Computed values

Nb3Mo13 in No. 38, point defect Re(Mo) (site 6 of 7), on 1 of 26 sublattice sites; DFT (PBEsol); energy of substitution -0.03 eV